| Formula | System | Method | Remark | Result |
|---|---|---|---|---|
| cyclo[CH(SiI)CHCHCHCH]* ⟶ (Cp)* + SiI* on CoSi2(111) with Si termination | - | optB88-vdW//rev-vdW-DF2 | not checked against measurements | reaction energy relative to isolated adsorbed species, without coadsorbate interactions 0.21 eV |
| pristine Cu(111) | reaction [C4H9S]* + Hf(OiPr)4 → OiPr* + [C4H9S]Hf(OiPr)3* (Hf(OiPr)4 = tetraisopropoxohafnium) at a full inhibitor layer of butanethiol (bound by BuSH → C4H9S* + ½ H2; 6.1 per nm²), surface cell area 1.48 nm² | optB88-vdW//r²SCAN+rVV10 | not checked against measurements; a product has no bond to the surface, and might desorb; a surface atom is drawn up, over an unknown barrier | E(adsorbed products) − E(separated reactants) 1.39 eV |
| reaction Mo(N(CH3)2)2(NH3)* → Mo(N(CH3)2)2* + NH3* on Mo/N-terminated β-Mo2N(001) | - | r²SCAN+rVV10//rev-vdW-DF2 | this method puts whole depositions too far uphill; the program warned about an electronic state | reaction energy relative to isolated adsorbed species, without coadsorbate interactions -0.04 eV |
| Si-rich hydrogenated amorphous silicon nitride (a-SiN:H, 13 at.% H, Si52N56H16 supercell) | reaction Si-N + NH3 → Si-NH2 + H-N of one molecule with one Si-N bond, one typical bond, r = 1.75 Å, θ(Si–N–Si) = 118°/127° to it, nearest neighbors of attacked Si: 4 N, of leaving N: 3 Si | r²SCAN+rVV10 | this method missed its lab check on reaction energies; the glass is a bond-switching model; the attacked bond doesn't fully break | energy of the product minus that of the free molecule plus the empty glass 1.70 eV |